Computed values

MgGa2S4 in I-4; DFT-HSE06; calculated electronic band gap: 3.84 eV